First-principles data

Within r²SCAN, an O atom (bonded to 1 Ga and 2 Zn; 3.63 Å from the defect) at interstitial H (charge +1; as a hydroxyl; nearest metals In at 2.5 Å, Zn at 2.6 Å, Zn at 2.8 Å, Ga at 2.9 Å and Zn at 3.2 Å) in amorphous InGaZnO4 of low density (5.53 g/cm³) (remark: not checked against measurements; a learned potential made the glass; without the cell's charged background, about 0.2 eV higher per unit of positive charge; with the core hole its sign may differ) is found to have a ΔE_B(O 1s, initial state) with respect to the pristine-film O average of 0.02 eV and an O 1s binding energy shift in the initial-state approximation, relative to the same atom without the defect of 0.02 eV.